α-cristobalite SiO₂(101) with single silanols (one OH per surface Si) at 4.9 per nm², reaction O-Sb(OEt)2* + H → O-Sb(OEt)(OCHMe)* + H2 (hydrogen abstraction by a radical; following O-H* + Sb(OEt)3 → O-Sb(OEt)2* + EtOH; the grafted Sb is bonded to one O of the surface), 1.63 nm² supercell by r2SCAN+rVV10 (remark: not checked against measurements) → adsorption energy before reaction (negative if bound) -0.07 eV, E(separated products) − E(separated reactants) -0.50 eV, E_rxn with the gaseous product still adsorbed, relative to the separated reactants -0.56 eV, desorption energy of the gas-phase product 0.06 eV